Calculated properties

Compound; Symmetry; Method; Electron band mass [m0]
Cu3Cs3As2; R-3m; r²SCAN+rVV10; 0.51